Computed values

Crystal  Space group  System  Method  Remark  Result
Ba2HfZrF12  C222  -  PBEsol  -  bulk modulus 76 GPa
HgZn4S2Te3  Cm  (010) surface, 8.3 Å film  r2SCAN  -  specific surface energy 0.25 J/m^2
trigonal La3In2Ge  P-3m1  -  r2SCAN  -  unit-cell edge length a 5.452 Å; lattice parameter c 6.796 Å; D_calc 6.824 g/cm3; mean NN distance 3.264 Å; minimum distance between any two atoms 3.258 Å
monoclinic Fe5Ga (110) surface  C2/m  10.4 Å film  r2SCAN  -  mean NN distance 2.417 Å; separation of the film's two opposite outermost atomic planes 9.230 Å; minimum distance between any two atoms 2.327 Å
orthorhombic NpPd5Al2  Fmmm  neutral vacancy on the palladium sublattice (V_Pd) (12-fold site), 32-atom cell, from the pure elements  MS0  doubtful: it includes the strain energy of another functional's geometry  E_f 1.36 eV
TaPt2  -  (001) film, about 10 Å thick, with Pd for the outermost Pt  WC  -  computed band gap 0.00 eV
RbUO3  Pm-3m  K substituting for Rb, 1 in 8  r2SCAN  -  net spin magnetisation per cell 8 μB; maximum local spin moment 1.085 μB
TiZnGa  -  (11-20) film, about 8 Å thick, with Al for the outermost Ga  r2SCAN  -  N(E) within ~0.2 eV of EF 0.628 states/eV per atom
Au2AgTe4  C2/c  neutral Ag vacancy, 28-atom cell  r2SCAN  -  mean outward NN displacement Δr around the defect -0.106 Å; largest host-atom relaxation distance 0.136 Å
orthorhombic Ru5NiIr5Co  Imm2  -  PBEsol  -  ΔHf 0.03 eV per atom
Ga2TeS  -  tin incorporated on the gallium sublattice (Sn_Ga) (next to 1 Ga and 3 Te) in a sheet, 1 in 18  LDA  doubtful  net spin magnetisation per cell 0.393 μB; maximum local spin moment 0.066 μB
rhombohedral Hf2InN  R-3m  arsenic incorporated on the nitrogen sublattice (As_N), 1 in 7  r2SCAN+SOC  -  substitution energy E_sub 3.52 eV